DFT results

With DFT-PBEsol, we obtain for neutral antisite tin on the germanium sublattice (site 2 of 4) in ordered Sn<sub>0.5</sub>Si<sub>2.5</sub>Ge<sub>2</sub>C (P1) (24-atom cell) (remark: doubtful: the cells may differ in a second way, such as a distortion that only some of them made, so their differences needn't come from the stated change) a density of states within about 0.4 eV of the Fermi energy of 0.214 states/eV per atom. Calculations on substitutional silver on the platinum site in MnFe<sub>2</sub>Pt<sub>2</sub>Ni (P2/m) (1 in 16) with DFT-r2SCAN yield a density of states within about 0.4 eV of the Fermi energy of 0.664 states/eV per atom, a M<sub>tot</sub> per cell of 0.000 μ_B and a maximum atom-resolved spin moment of 4.105 μ_B. Calculations on Y<sub>2</sub>AgSn (P4/mmm) with LDA+SOC yield a density of states within about 0.4 eV of the Fermi energy of 0.823 states/eV per atom. Calculations on a neutral Te vacancy in Sc8As3Te3Se (R-3m) (30-atom cell) with DFT-r2SCAN yield a density of states within about 0.4 eV of the Fermi energy of 0.566 states/eV per atom. With optPBE-vdW, we obtain for SrMgPd<sub>5</sub>P<sub>2</sub> (P4/mmm) a density of states within about 0.4 eV of the Fermi energy of 0.353 states/eV per atom. Calculations on NaUO4 (R-3m) with r2SCAN+SOC yield a density of states within about 0.4 eV of the Fermi energy of 0.266 states/eV per atom. With DFT-r2SCAN, we obtain for CoNiPt<sub>2</sub> (P4/mmm) a density of states within about 0.4 eV of the Fermi energy of 0.898 states/eV per atom, a spin polarization near E<sub>F</sub> of -66.22 % and a maximum atom-resolved spin moment of 2.200 μ_B. Calculations on MoNi<sub>14</sub>Ga (P4/mmm) with DFT-r2SCAN yield a density of states within about 0.4 eV of the Fermi energy of 0.998 states/eV per atom, a spin polarization near E<sub>F</sub> of -56.89 % and a maximum atom-resolved spin moment of 0.958 μ_B.